DFT results

C10H8CdCl2N2 (Pban, #50), (021) face, half a layer of H termination above 2 C
functional: r²SCAN+rVV10
surface energy: 0.21 J/m²